| Compound | Symmetry | Method | Result |
|---|---|---|---|
| monoclinic Mo3NbTi2 | Pm | PBEsol | mean atomic volume 16 Å3/atom |
| monoclinic AlZn2 | C2/m | PBEsol | DOS near E_F (about ±0.2 eV) 0.303 states/eV per atom |
| tetragonal GeNbNi | P4/nmm | r2SCAN | DOS near E_F (about ±0.4 eV) 0.707 states/eV per atom; max. Γ phonon freq. (computed cell) 304.4 cm⁻¹ |
| monoclinic K4NiSe4Zn | C2/m | SevenNet-l3i5 (machine-learned potential) | bulk elastic modulus 26 GPa |